First-principles data

In₃SbS₆ (P2₁/m) by r2SCAN+SOC -> electron effective mass 0.55 mₑ
LaCaSi₂, film, in (001) orientation,, about 13 Å thick (on the ordered crystal's own axes) by PBEsol -> density of states within about 0.2 eV of the Fermi energy 0.482 states/eV per atom
InCu₂LaO₄ (P3̄m1) by PBEsol -> electron effective mass 0.42 mₑ
Bi₇La₃ (Cmmm), (010) surface, 13.1 Å film by HISS (remark: doubtful: it includes the strain energy of another functional's geometry) -> surface formation energy 0.5 J m-2
Al₂Pd₄Mg₃ (P3̄m1), (112̄0) surface, 8.7 Å film by rev-vdW-DF2 (remark: doubtful) -> density of states within about 0.2 eV of the Fermi energy 0.460 states/eV per atom
Ti4TaAl5 (P2/m), (110) surface, 5.2 Å film by HSE06 -> computed VBM–CBM gap 0.0 eV
AuYSi (P6₃mc), (112̄0) surface, 4.3 Å film by HISS+SOC -> electron affinity χ 3.6 eV
Mg2Sn2GeO8 (C2/m) by PBEsol (remark: without LO-TO splitting) -> top zone-centre optical mode 725 1/cm
VTiHf₂O₈ (Pmmm), neutral Hf vacancy defect (site 2 of 2), 36-atom cell, from the pure elements by r²SCAN (remark: doubtful) -> E_f 12.5 eV
Po₆Bi₂As₄Se₃ (C2/m) by r2SCAN+D3(BJ) -> ΔH_mix relative to Po₂As₂Se (R3̄m) and Po₂Bi₂Se (R3̄m) 18.40 meV atom⁻¹
SnFe₃Ge (R3̄m), (101̄1) surface, 12.7 Å film by r²SCAN -> net magnetization 1.5 Bohr magnetons per atom
NiPdMn₂Sb₂ (R3m), vanadium dopant on a Mn site (4-fold site), under +2% of biaxial strain in the (0001) plane ({111} on the underlying cubic axes), 25% V by PBEsol -> density of states within about 0.4 eV of the Fermi energy 0.472 states/eV per atom, spin polarization ratio near the Fermi energy 71.52 %, total spin magnetic moment of the cell 14 μB, maximum atom-resolved spin moment 3.798 μB
Bi₄STe₄Se (Cm) by GFN1-xTB (tight binding) -> transverse elastic wave velocity in the polycrystal 1.717 km s⁻¹, Debye temperature ΘD from the average sound velocity 189.5 K
SnAl₃Ga₂Sr₅ (P6̄m2), Zn dopant on a Ga site, 1 in 6 by r²SCAN -> density of states within about 0.4 eV of the Fermi energy 0.348 states/eV per atom
WCo2Pt (I-4m2), (100) surface, 9.1 Å film by r2SCAN+rVV10 -> net magnetization 0.7 Bohr magnetons per atom
SnMgK₂S₄ (I4̄2m) by r²SCAN -> bulk modulus B0 28 GPa
Ca2CrTaO6 (C2/m), neutral Cr vacancy, 40-atom cell by r2SCAN+rVV10 (remark: not the ground state) -> total spin magnetic moment of the cell 6 μB, maximum atom-resolved spin moment 2.027 μB
PdTlF₃ (Pm3̄m), Hg dopant on a Tl site, 1 in 8 by PBEsol -> density of states within about 0.4 eV of the Fermi energy 0.312 states/eV per atom
GaGeSb (P-3m1), neutral Sb-on-Ge antisite, 24-atom cell by PBEsol -> density of states within about 0.4 eV of the Fermi energy 0.176 states/eV per atom
Al₂GaIn₃As₆ (Cm), neutral Al vacancy defect (site 1 of 2), 36-atom cell, from the pure elements by r²SCAN -> E_f 4.4 eV
MgCu2SiS2TeSe (Cm) by HSE06 -> mean atomic volume 22 Å^3/atom
SnInPt₂Ba₂Ge₄ (P4mm) by PBEsol -> mean atomic volume 23 Å^3/atom
LaY₃Sb₃Bi (Immm) by r²SCAN -> mean bond length at the Y site for 6-fold coordination 3.160 Å
Al₄Ni₂Co₃Ru₃ (P2/m) by PBEsol -> vL (polycrystal) 6.657 km s⁻¹, transverse elastic wave velocity in the polycrystal 3.656 km s⁻¹, Debye temperature ΘD from the average sound velocity 531.4 K
tetragonal strontium hafnate, W dopant on a Hf site, 1 in 6 by HSE06 -> computed width of the largest electronic gap close to EF 3.111 eV, computed energy gap between occupied and unoccupied states 0.602 eV, total spin magnetic moment of the cell 2 μB, maximum atom-resolved spin moment 1.463 μB; vs lab value: undoped SrHfO3 (cubic perovskite, Pm-3m): band gap = 6.1 eV
Zn₃La₅ (P4/mmm) by PBEsol -> density of states within about 0.4 eV of the Fermi energy 1.044 states/eV per atom
La₂CaSbN (P4/mmm), neutral Ca vacancy defect, 30-atom cell by GAM -> density of states within about 0.4 eV of the Fermi energy 0.966 states/eV per atom
orthorhombic calcium stannate, (100) surface, 8.5 Å film by PBEsol -> electron affinity χ 4.7 eV
Al₁₁Re₄ (P1̄) by TM -> density of states within about 0.4 eV of the Fermi energy 0.220 states/eV per atom
Al₂Ga₃N₂P₃ (Cm), (010) surface, 5.3 Å film by PBEsol -> electron affinity χ 4.7 eV
Pt₂Co (I4/mmm), Ni dopant on a Pt site, 1 in 18 by r²SCAN -> density of states within about 0.4 eV of the Fermi energy 0.759 states/eV per atom, spin polarization ratio near the Fermi energy -50.38 %, total spin magnetic moment of the cell 25.63 μB, maximum atom-resolved spin moment 2.233 μB
CoPtCu (I4mm), (100) surface, 10.6 Å film by r²SCAN (remark: doubtful: it includes the strain energy of another functional's geometry) -> surface formation energy 2.0 J m-2